First-principles data

## TiSnSe₄ (P3̄m1, no. 164)
v2-sregTM results
theoretical gap between filled and empty levels: 0.109 eV

## GeS (R3m, no. 160), phosphorus-for-sulfur substitution (PS), 1 out of 16
r²SCAN results
theoretical gap between filled and empty levels: 0.000 eV